Calculated properties

Within r²SCAN, Ba₃TiS₅ in I4/mcm is found to have a lattice contribution to the thermal conductivity at 300 K, maximized over direction (Boltzmann equation, r2SCAN functional) of 0.68 W/(m·K).
Within r²SCAN, the (001) MgHgGe₂P₄ surface in I4̄ (remark: may be polar) is found to have an E_surf of 0.81 J m-2.
Within r²SCAN, with independent particles, Fe₆Ge₂B in P6̄2m is found to have a film extinction coefficient at 193 nm of 2.26, a film refractive index at 193 nm of 1.78 and a thickness for OD 3 at 193 nm of 47 nm.
Within r²SCAN, Hf₂Zr₂C₃O in R3̄m is found to have a ρ0λ of 14.7 10⁻¹⁶ Ω m², a ρ × λ (best axis) of 12.1 10⁻¹⁶ Ω m², a worst-axis ρλ product of 16.5 10⁻¹⁶ Ω m² and a charge-current spin polarization Pj (majority spin positive) of 0.00 %.